{"formula": "TiW3Co8", "sg": "#115", "xc": "HSE06 hybrid DFT", "density of states N(E) averaged over approximately E_F ± 0.4 eV [states/eV per atom]": 0.494, "spin polarisation in the vicinity of the Fermi level [%]": -9.50, "maximum spin magnetic moment on a single atom [Bohr magnetons]": 2.253}